DFT results

cubic perovskite BaNpO3 was studied in r²SCAN+U, where its largest spin moment within a sphere equals 2.59 μB.